Calculated properties

Calculations on Ba₂H₆CoO₆ (space group P2₁/c) (ε_biax = +3.6% in the (010) plane) with DFT (PBE) yield a net magnetic moment of 0.20 μB per atom.
With DFT-LDA, we obtain for InGaAs₂ (space group P4̄m2) (same cell size and shape as InGaSb₂) a calculated band gap of 0.00 eV. In experiments on unstrained Ga0.5In0.5As (alloy, F-43m), the band gap is 0.81 eV.
With DFT (PBE), we obtain for gallium mononitride (ε_biax = +1% in the (0001) plane) a static dielectric constant of 11.2. In experiments on unstrained GaN (wurtzite, P63mc), the static permittivity is 8.9 (298 K).
Calculations on a 2D sheet of PbSnSe₃ (uniaxial ΔL/L0 = +1.2% along the in-plane direction orthogonal to a shortest lattice vector) with DFT (PBE) yield a density of states within about 0.2 eV of the Fermi level of 0.337 states/eV per atom.
With PET-OMat-S (machine-learned potential), we obtain for ScAl₂N₃ (space group P3m1) a volume of 12.0 Å³ per atom.
Calculations on MnVAsSb (space group P3m1) (2 GPa) with PET-OMat-S (machine-learned potential) yield a volume of 17.7 Å³ per atom.
Calculations on Pb₃HfZrTiO₉ (space group P3m1) with GLLB-SC yield a hole mass (harmonic mean over directions) of 0.849 m_e.
Calculations on Co5Pd (space group R32) with SCAN yield a density of states within about 0.2 eV of the Fermi level of 0.708 states/eV per atom, a spin polarisation near the Fermi level of -65.28 % and a largest spin moment on one atom of 1.897 μB.
With LAK, we obtain for LaSi₂TaO₈ (space group I4̄) a hole mass (harmonic mean over directions) of 1.270 m_e.
With DFT (PBE), we obtain for Ti₂GeSi₃ (space group C222) (under uniaxial strain of -0.75% in the [001] direction) (remark: doubtful: the average over energy may be far from the value at the Fermi level itself, and can even change the other way) a density of states within about 0.4 eV of the Fermi level of 0.358 states/eV per atom.
Calculations on Ag2Te (space group I4/mmm) with DFT (PBEsol) yield a formation energy of 0.03 eV per atom. Measurements on Ag2Te (P21/c) find a formation enthalpy of -37.2 kJ/mol, or -0.129 eV/atom (298 K).
Calculations on GdInN₂ (space group R3̄m) (ε_biax = +2% in the (0001) plane) with r2SCAN meta-GGA yield a net magnetic moment of 1.75 μB per atom.